First-principles data

We ran DFT (PBEsol) on tetragonal KRb2TeF [P4/mmm] and found that its atomic volume is 31 Å3/atom.
We ran r2SCAN meta-GGA on Ca2MgSe3 [P-3m1] and found that its minimum optical phonon frequency ω_min at the Γ point (imaginary modes negative) is 90.56 1/cm, its mean phonon thermal conductivity κph at a temperature of 300 K is 5.560 W/mK, its κph(300 K) perpendicular to the c axis is 5.086 W/mK, its κph ∥ c at 300 K is 6.506 W/mK and its average lattice thermal conductivity of the isotopically pure crystal at 300 K is 5.812 W/mK.
We ran r2SCAN meta-GGA on TaZn2Si [P4/mmm] and found that its formation enthalpy is 0.0 eV atom⁻¹.
We ran r2SCAN meta-GGA on Sr6ZrO8 [Fm-3m] and found that its minimum optical phonon frequency ω_min at the Γ point (imaginary modes negative) is 70.01 1/cm, its mean phonon thermal conductivity κph at a temperature of 300 K is 4.995 W/mK and its average lattice thermal conductivity of the isotopically pure crystal at 300 K is 5.009 W/mK.
We ran DFT (PBEsol) on HfSiO4 [I41/amd] (-1% biaxial strain in the (100) plane) and found that its strain-induced change in total energy is 3.808 meV/atom and its mean in-plane stress σ∥ (positive = tensile) is -5.772 GPa.
When zinc-blende GeC is calculated with DFT (PBEsol), the mean phonon thermal conductivity κph at a temperature of 300 K is 263.1 W/mK and the average lattice thermal conductivity of the isotopically pure crystal at 300 K is 1002 W/mK.
When rhombohedral ZnRb4P2 [R-3m] is calculated with HSE06 hybrid DFT, the formation enthalpy is -0.4 eV atom⁻¹.
When ZrRuFeSi [Imm2] is calculated with HSE06 hybrid DFT, the calculated electronic band gap is 1.7 eV.
As measured, unstrained MoS2 (3R, R3m) has a density of 5.0098 g/cm³ (single crystal). As measured, unstrained MoS2 (rhombohedral, R3m) has a = 3.16, c = 18.45 Å. We ran rev-vdW-DF2 on 3R-MoS2 (-1.6% biaxial strain in the (0001) plane) and found that its lattice parameter along the a axis is 3.123 Å, its cell length c is 18.63 Å, its density ρ is 5.067 g/cc, its average distance from each atom to its closest neighbor is 2.401 Å, its shortest center-to-vertex distance in the S coordination polyhedron is 2.401 Å and its d_max from S to its first coordination shell is 2.402 Å.
When cubic PtCo3N [Pm-3m] (+2% biaxial strain in the (001) plane, other dimensions held) is calculated with r2SCAN meta-GGA, the minimum optical phonon frequency ω_min at the Γ point (imaginary modes negative) is 120.9 1/cm.
We ran WC on ScSbSe [P4/nmm] and found that its density of electronic states g(E) within roughly 0.2 eV on either side of the Fermi level is 0.449 states/eV per atom.
When cubic Au2S [Pn-3m] (+1.6% uniaxial strain along [111]) is calculated with CHGNet 0.3.0 (machine-learned potential), the strain-induced change in total energy is -0.139 meV/atom and the uniaxial stress (+ tensile, − compressive) is 0.009 GPa.
We ran PET-OMat-S (machine-learned potential) on trigonal Ta3NbCN3 [P3m1] and found that its Voigt–Reuss–Hill shear modulus is 198.8 GPa, its E_Hill is 494.2 GPa, its stiffness matrix element C11 is 577.9 GPa, its stiffness matrix element C12 is 172.7 GPa, its stiffness matrix element C13 is 167.4 GPa and its stiffness matrix element C33 is 729.8 GPa.
When tetragonal In2BP3 [I-4m2] (-3.6% biaxial strain in the (001) plane) is calculated with r2SCAN meta-GGA, the calculated smallest direct gap is 0.507 eV.
We ran HSE06 hybrid DFT on monoclinic ordered BeHg2Te0.5Se2.5 [Cm] and found that its minimum optical phonon frequency ω_min at the Γ point (imaginary modes negative) is 28.70 1/cm.
We ran PET-OMAD-S (machine-learned potential) on tetragonal Si4C3Ge [I-42m] (at 7.5 GPa) and found that its atomic volume is 12 Å3/atom.